[MACE-MPA-0+D3(BJ) (machine-learned potential)] zinc tin trioxide (P2/c): frequency of the lowest Γ-point optical mode (negative values denote imaginary frequencies) = 51.06 cm-1
[PET-OMAD-S+D3(BJ) (machine-learned potential)] GaAl3N4 (P3m1), +1.6% uniaxial strain along [0001]: elastic strain energy = 2.740 meV atom⁻¹, uniaxial stress σ (positive in tension) = 5.301 GPa
[PBE] K2MgMnF6 (potassium magnesium manganese fluoride) (C2/m): Voigt–Reuss–Hill shear modulus = 26.27 GPa, Hill-averaged Young's modulus = 67.41 GPa, maximum spin magnetic moment on a single atom = 4.189 μ_B, Poisson's ratio (Voigt–Reuss–Hill average) = 0.283, longitudinal wave velocity of the polycrystalline aggregate = 5.273 km s⁻¹, speed of sound (shear waves, polycrystal) = 2.901 km s⁻¹
[MACE-MPA-0 (machine-learned potential)] Pt-Cu compound PtCu (P-6m2): formation energy = -0.1 eV per atom
[LDA] rock-salt NaCl (Fm-3m), +2% uniaxial strain along [001]: elastic strain energy = 1.645 meV atom⁻¹, uniaxial stress σ (positive in tension) = 1.223 GPa
[HSE06@PBE] Pb2HfZrO6 (lead hafnium zirconium oxide) (R3m), ε_biax = +2.4% in the (11-20) plane: calculated E_gap = 4.4 eV
[GW (G0W0 from PBE)] Mg2ZnO3 (magnesium zinc oxide) (P-3m1), -1.5% uniaxial strain parallel to [0001]: calculated E_gap = 5.2 eV
[PBEsol] Nb-Ti-Ga compound NbTiGa6 (C2/m): formation energy = -0.4 eV per atom
[PET-OMAD-S (machine-learned potential)] CdZnSe2 (cadmium zinc selenide) (P3m1): cell volume per atom = 25 Å³/atom
[PBEsol] CaMg2PBi (P3m1), ε_biax = +1.2% in the (11-20) plane (remark: doubtful): electron effective mass m* = 0.12 m_0
[EAM (force field)] Mg-Ag compound MgAg2 (Fd-3m): compression modulus = 79 GPa
[HSE06@PBE] Ga3NO3 (P63/m): calculated E_gap = 1.4 eV
[PBE] Ga5AlP6 (Cm): d_min(P–first shell) = 2.379 Å, longest center-to-vertex distance in the P coordination polyhedron = 2.387 Å
[PBEsol] Al2B4N3P3 (Cm): cell volume per atom = 10 Å³/atom
[r2SCAN] AlB2-type TiB2 (P6/mmm), -3% biaxial strain in the (11-20) plane, other dimensions held: frequency of the lowest Γ-point optical mode (negative values denote imaginary frequencies) = 547.5 cm-1
[PBEsol] wurtzite gallium(III) phosphide, -1% uniaxial strain parallel to [11-20]: ε(0) = 12; vs expt.: unstrained GaP (zincblende, F-43m): static permittivity 11.1 (298 K)
[SevenNet-0 (machine-learned potential)] Zn2Be2S3Se (P3m1): compression modulus = 70 GPa
[SevenNet-l3i5 (machine-learned potential)] LiSrGaP2 (I-4m2), -1% uniaxial strain along [110]: cell volume per atom = 20 Å³/atom
[PBE] Nb2MgPbSr2O9 (P-3m1), at 5 gigapascals: cell length a = 5.658 Å, lattice constant c = 6.930 Å, density ρ = 6.366 g/cm³, mean NN distance = 2.131 Å, d_min(Mg–first shell) = 2.031 Å, longest center-to-vertex distance in the Mg coordination polyhedron = 2.031 Å
[PBE] TiNbGe2 (titanium niobium germanide) (Cmmm), +1.2% shear, axes [010] and [001]: average DOS within approximately ±0.2 eV of the Fermi level = 0.524 states/eV per atom, elastic strain energy = 0.268 meV atom⁻¹, stress in shear = 0.425 GPa
[PBE] Si8C7Ge (Pm), ε_biax = -1% in the (100) plane: cell volume per atom = 11 Å³/atom
[PBEsol] MoFe3Ge4 (molybdenum iron germanide) (R3) (remark: doubtful): magnetic moment = 0.5 Bohr magnetons per atom
[PBE] NaCaAsO4 (Pnma): longest center-to-vertex distance in the O coordination polyhedron = 1.729 Å
[RPBE+D3] CuInOTe (Pmm2), at 0.5 gigapascals: calculated E_gap = 0.0 eV